{"compound": "amorphous InGaZnO4 surface at a coverage of 6.9 OH per nm²", "system": "surface Ga atom (bonded to 3 O, and to F of the adsorbate; 1.5 Å below the adsorbate-free surface's top heavy atom) beside reacted NF3 (split into FNO (with O from the slab, with no bond to the surface), F (on Ga and Zn) and F (on Ga)), adsorbate coverage of 0.86 per nm²", "method": "r²SCAN+rVV10", "remark": "one small patch, and a learned potential made the glass; the surface is metastable, as it has a lower form; other products may be lower", "min. Ga-O bond distance [angstrom]": 1.82, "length of the longest gallium–oxygen bond [angstrom]": 1.87, "bond length between surface Ga and adsorbate F [angstrom]": 1.80}